{"compound": "AuSn2", "space_group": "C2/c", "system": "Al atom occupying a Sn lattice site (Al_Sn), 1 out of 16", "method": "r2SCAN", "substitution energy [eV]": 0.05}
{"compound": "VRh6Ga", "space_group": "P4/mmm", "system": "Ru atom occupying a Rh lattice site (Ru_Rh) (next to 8 Rh and 4 V), 1 out of 24", "method": "r2SCAN", "substitution energy [eV]": 0.45}
{"compound": "TiRu5Si4", "space_group": "P4/mmm", "system": "As atom occupying a Si lattice site (As_Si) (site 2 of 2), 1 out of 16", "method": "PET-MAD-S 1.6 (machine-learned potential)", "substitution energy [eV]": 1.77}
{"compound": "Hf3Zr5N8", "space_group": "R-3m", "system": "Ti atom occupying a Zr lattice site (Ti_Zr) (site 3 of 3), 1 out of 10", "method": "r2SCAN+SOC", "remark": "doubtful: it includes the strain energy of another functional's geometry", "substitution energy [eV]": 0.35}
{"compound": "Pt2AgCuAl4", "space_group": "Pmm2", "system": "Ge atom occupying an Al lattice site (Ge_Al) (site 4 of 4), 1 out of 16", "method": "r2SCAN", "substitution energy [eV]": 1.35}
{"compound": "CaCu2O3", "space_group": "Pmmn", "system": "Au atom occupying a Cu lattice site (Au_Cu), 1 out of 16", "method": "LDA", "remark": "doubtful: it includes the strain energy of another functional's geometry", "substitution energy [eV]": 1.46}
{"compound": "Ca2AgGa3Ge4", "space_group": "C222", "system": "Sn atom occupying a Ga lattice site (Sn_Ga) (4-fold site), 1 out of 9", "method": "BEEF-vdW", "remark": "doubtful: it includes the strain energy of another functional's geometry", "substitution energy [eV]": 0.35}
{"compound": "Ca3Ag2Zn", "space_group": "P4/mmm", "system": "Zr atom occupying a Ca lattice site (Zr_Ca) (next to 4 Ag and 4 Zn), 1 out of 12", "method": "r2SCAN+D3(BJ)-ATM", "substitution energy [eV]": 0.28}
{"compound": "In4Te2SeS", "space_group": "R3m", "system": "Sb substituting for Te (site 1 of 2), 1 in 8", "method": "LDA", "remark": "doubtful: it includes the strain energy of another functional's geometry", "substitution energy [eV]": 1.23}
{"compound": "TiTa2Nb5", "space_group": "I4/mmm", "system": "Zr atom occupying a Ti lattice site (Zr_Ti), 1 out of 4", "method": "PET-OMat-S (machine-learned potential)", "substitution energy [eV]": 0.25}
{"compound": "YI3", "system": "La substituting for Y in a sheet, 1 in 8", "method": "r2SCAN", "substitution energy [eV]": -0.35}
{"compound": "Tl6SI4", "space_group": "P4/mnc", "system": "In substituting for Tl (site 1 of 2), 1 in 24", "method": "PBEsol", "substitution energy [eV]": 0.26}
{"compound": "Mg2Sc3MnS8", "space_group": "R-3m", "system": "Na atom occupying a Mg lattice site (Na_Mg), 1 out of 4", "method": "TM", "remark": "doubtful: it includes the strain energy of another functional's geometry", "substitution energy [eV]": 1.16}
{"compound": "Ti2Sn", "space_group": "P63/mmc", "system": "Cu atom occupying a Sn lattice site (Cu_Sn), 1 out of 12", "method": "r2SCAN+rVV10", "remark": "doubtful", "substitution energy [eV]": 1.34}
{"compound": "Rb3SbF6", "space_group": "R3", "system": "Hf substituting for Sb, 1 in 4", "method": "PBEsol", "substitution energy [eV]": -4.07}
{"compound": "Zr2CoGa", "space_group": "P21/m", "system": "Mo atom occupying a Zr lattice site (Mo_Zr) (16-fold site), 1 out of 16", "method": "PBEsol", "substitution energy [eV]": 1.23}